Calculated properties

Q: What does DFT-r2SCAN give for Ca on La's site next to Hf on Al's site in rhombohedral LaAlO3 (space group R-3c) (in its lowest form at each charge) (remark: rough, as the host's stress is far from linear; depends on the cell's size; not checked against measurements)?
A: The minimum principal component of the elastic dipole tensor for q = 0 (positive = expansive) is 5.7 eV, the intermediate eigenvalue of the elastic dipole tensor in charge state 0 (positive for lattice expansion) is 14.6 eV and the P1 in the 0 charge state (elastic dipole principal values ordered P1 ≥ P2 ≥ P3, positive for dilatation of the crystal) is 27.5 eV.

Task: estimate the DFT-PBEsol result for a single Bi atom adsorbed on W(211).
Answer: shortest distance to an W atom at the most stable adsorption site 2.91 Å, elevation above the unadsorbed surface's outermost atom at the energetically lowest site 1.61 Å, Bader charge at the most stable site -0.21 e and adatom local spin magnetic moment, magnitude, by Hirshfeld analysis at the energetically most favorable site 0.00 μ_B

Q: What does rev-vdW-DF2//r2SCAN+rVV10 give for the reaction O-H* + SiH3(NiPr2) → O-SiH2(NiPr2)* + H2 (first ligand exchange) on amorphous SiO2 with 4.1 OH per nm² (1.45 nm² cell) (remark: r2SCAN+rVV10 missed its lab check on barriers; includes a rearrangement after desorption; one patch of a glass that a learned potential made)?
A: The overall Ea (max. rise from any state to a later state, incl. desorption) is 1.53 eV.

Q: What does HSE06 on r2SCAN+rVV10 geometries give for Y-Nb co-doped m-HfO2 (P21/c), 6.25 cat% Y and 6.25 cat% Nb (coherent with the (001) plane of the polar phase at +2% biaxial strain, in its own most stable orientation, one SQS supercell (Hf28Y2Nb2O64)) (remark: not checked against measurements)?
A: The offset of the highest occupied level from that of the polar Pca2_1 film, aligned at the anions is 0.08 eV and the CBM relative to the polar Pca21 film's CBM, anion-aligned is -0.08 eV.